W2Se3S in P2_1/m, no. 11 / r2SCAN+rVV10 / volumetric mass density: 8.77 g/cm³ / ΔE vs. competing phases: 4 meV atom⁻¹ / cohesive energy per atom: 5.35 eV per atom
CaPtSi3 in I4mm / r2SCAN / volumetric mass density: 6.03 g/cm³ / cohesive energy per atom: 5.04 eV per atom / density of states at the Fermi energy: 0.27 per eV per atom
indium oxide fluoride (InOF) in Pbcm, no. 57 / r2SCAN+rVV10 / volumetric mass density: 6.69 g/cm³ / ΔE vs. competing phases: 36 meV atom⁻¹ / cohesive energy per atom: 4.45 eV per atom; vs measured: InOF (Fddd): density = 6.6 g/cm³
ZrAl4 in Imma / r2SCAN / volumetric mass density: 3.89 g/cm³ / ΔE vs. competing phases: 90 meV atom⁻¹ / cohesive energy per atom: 4.34 eV per atom / density of states at the Fermi energy: 0.36 per eV per atom
AlBe4LiN4 in P2_1/m, no. 11 / r2SCAN / volumetric mass density: 2.93 g/cm³ / cohesive energy per atom: 5.10 eV per atom
FeSn2 in I4/mcm / r2SCAN / volumetric mass density: 8.45 g/cm³ / ΔE vs. competing phases: 124 meV atom⁻¹ / cohesive energy per atom: 3.60 eV per atom / density of states at the Fermi energy: 0.18 per eV per atom
USb2 in P4/nmm / r2SCAN / volumetric mass density: 9.53 g/cm³ / ΔE vs. competing phases: -47 meV atom⁻¹ / cohesive energy per atom: 4.07 eV per atom / density of states at the Fermi energy: 0.50 per eV per atom; vs measured: density = 10.04 g/cm³ (tetragonal)
Cu3AgCl4 in P-43m, no. 215 / r2SCAN+rVV10 / volumetric mass density: 4.46 g/cm³ / ΔE vs. competing phases: 72 meV atom⁻¹ / cohesive energy per atom: 3.17 eV per atom
Pd9B in P-31m / r2SCAN / volumetric mass density: 11.24 g/cm³ / ΔE vs. competing phases: 12 meV atom⁻¹ / cohesive energy per atom: 4.44 eV per atom / density of states at the Fermi energy: 1.19 per eV per atom
AuSrI in R-3m, no. 166 / rev-vdW-DF2 / volumetric mass density: 6.44 g/cm³ / density of states at the Fermi energy: 0.25 per eV per atom
Tl3GaS3 in Cmc21, no spin / optB86b-vdW / volumetric mass density: 6.76 g/cm³
IrNdGe2 in Immm, no. 71 / r2SCAN / volumetric mass density: 10.06 g/cm³ / ΔE vs. competing phases: -33 meV atom⁻¹ / density of states at the Fermi energy: 0.35 per eV per atom